First-principles data

CuGaTe2 (space group Pna21), (110) surface
functional: r2SCAN+rVV10
remark: may be polar
surface energy: 0.52 J/m2

CrNa3O4 (space group P-42m), (111) surface plane
functional: r2SCAN
surface energy: 0.50 J/m2

CoFeGeSbTa2 (space group I2_12_12_1), (101) surface plane, no spin
functional: r2SCAN+rVV10
surface energy: 2.74 J/m2

Y4PoTe5 (space group Fdd2), (021) surface
functional: r2SCAN+rVV10
surface energy: 0.61 J/m2

Ag3S2SbSe2 (space group C2), (100) surface plane
functional: r2SCAN+rVV10
surface energy: 0.34 J/m2

Be5Cu4Li5NaS20SiSn4 (space group I-4), (121) surface plane
functional: r2SCAN
remark: may be polar
surface energy: 0.50 J/m2

NaBiSiO5 (space group C2/c), (11-1) surface
functional: r2SCAN
remark: perhaps lowered by a distortion
surface energy: 0.89 J/m2

Au4NiPd4Ta (space group C2/m), (100) surface plane, no spin
functional: r2SCAN
surface energy: 1.09 J/m2

As2Cu5NaS8 (space group Pm), (100) surface plane
functional: r2SCAN
surface energy: 0.27 J/m2

N18Ta3W8 (space group Amm2), (320) surface plane
functional: r2SCAN
surface energy: 2.39 J/m2

CaMgS4Sn (space group Pmc2_1), (010) surface plane
functional: r2SCAN+rVV10
surface energy: 0.79 J/m2

GeSSe (space group P2_1/c), (100) surface plane
functional: r2SCAN+rVV10
surface energy: 0.13 J/m2

F2Ga2Mg6O18Sb2Zn5 (space group I-4), (110) surface plane
functional: r2SCAN
surface energy: 1.53 J/m2

CPbZr2 (space group P6_3/mmc), (10-10) surface plane
functional: r2SCAN
surface energy: 1.48 J/m2

NiPr2Sn6 (space group Cmmm), (111) surface plane, no spin
functional: r2SCAN
surface energy: 0.89 J/m2

Cr2GeO6 (space group Pmn21), (031) surface
functional: r2SCAN
surface energy: 1.17 J/m2